First-principles data

Compound	Symmetry	System	Method	Result
hexagonal ordered W0.75Mo0.25Se2	P-6m2, #187	XPS Mo 3d signal, reference: molybdenum, in space group 229	DFT (r2SCAN)	binding energy relative to the valence band maximum 228.32 eV; core-electron binding energy shift (ΔCEBE) 0.42 eV; initial-state BE shift 0.29 eV; BE shift due to core-hole screening 0.13 eV
NbVO4	I41md	Nb 3d5/2 core level	r²SCAN+U	binding energy relative to the valence band maximum 205.99 eV
AgAlTe2	I-42d	Te 3d5/2 core level	hybrid DFT (HSE06)	binding energy relative to the valence band maximum 569.27 eV
monoclinic ordered Mg0.125Zn0.875O	Cm, #8	XPS O 1s signal, reference: IrO2, in space group 136	DFT (r2SCAN)	binding energy relative to the valence band maximum 528.90 eV; core-electron binding energy shift (ΔCEBE) -1.10 eV; initial-state BE shift -2.67 eV; BE shift due to core-hole screening 1.57 eV
Sn5O6	P21/c	Sn 3d5/2 core level	hybrid DFT (HSE06)	binding energy relative to the valence band maximum 482.57 eV
tetradymite-type Sb2Te2Se	-	XPS Te 3d signal, reference: NiTe2, in space group 164	DFT (r2SCAN)	binding energy relative to the valence band maximum 572.64 eV; core-electron binding energy shift (ΔCEBE) 0.02 eV; initial-state BE shift -0.28 eV; BE shift due to core-hole screening 0.30 eV
K2NiF4-type calcium orthogermanate	-	XPS Ca 2p3/2 signal	hybrid DFT (HSE06)	binding energy relative to the valence band maximum 343.25 eV
8H-zinc sulfide	-	XPS Zn 2p3/2 signal	hybrid DFT (HSE06)	binding energy relative to the valence band maximum 1017.89 eV